- Sr2HfTiO6 (space group Amm2), -3% biaxial strain in the (001) plane: DFT-PBE (remark: doubtful) electron effective mass 2.53 electron masses
- Sb2O2BrI (space group P4mm): DFT (LDA) electron effective mass 0.36 electron masses
- SiBr₄ (space group P2₁/c, #14), +1% biaxial strain in the (100) plane: r2SCAN+D3(BJ) electron effective mass 0.73 electron masses
- half-Heusler TaFeSb, -1% biaxial strain in the (001) plane: DFT (LDA) (remark: doubtful) electron effective mass 0.31 electron masses
- Mg₃H₄O₅ (space group P-3m1, #164), -1% uniaxial strain along [1-100]: rev-vdW-DF2 electron effective mass 0.44 electron masses
- cubic perovskite RbPbCl₃ (space group Pm-3m, #221), at 1 GPa: vdW-DF2 electron effective mass 0.26 electron masses
- ordered Hf₀.₅Zr₀.₅Br₂Cl₂ (space group P2, #3): DFT (LDA) (remark: doubtful) electron effective mass 3.93 electron masses
- BiSbSe₃, free-standing 2D crystal: TPSS electron effective mass 0.13 electron masses
- AlB₂N₃ (space group Cmc2₁, #36), +0.8% biaxial strain in the (010) plane: DFT-PBE electron effective mass 0.90 electron masses
- cubic perovskite CsCaBr₃ (space group Pm-3m, #221): DFT-PBEsol electron effective mass 0.33 electron masses
- ordered In₀.₇₅Al₀.₂₅N (space group Pm, #6), -0.75% biaxial strain in the (100) plane: DFT-r2SCAN electron effective mass 0.11 electron masses
- Pb₄SnTe₅ (space group I4/mmm, #139): DFT-PBEsol electron effective mass 0.12 electron masses
- Mg₂PI (space group P3m1, #156): PBE+D3(BJ) electron effective mass 0.20 electron masses
- beta-Si3N4 (space group P63/m), +1% biaxial strain in the (0001) plane, other dimensions held: DFT-PBEsol (remark: doubtful) electron effective mass 0.50 electron masses; vs measured: Si3N4 (amorphous): electron mass 0.5 m_e (film, approximate value)
- As2O2BrI (space group P4mm): PBE+D3 electron effective mass 0.28 electron masses
- NiSnNb2O8 (space group C2/m), +1% biaxial strain in the (001) plane: PBE+U electron effective mass 1.70 electron masses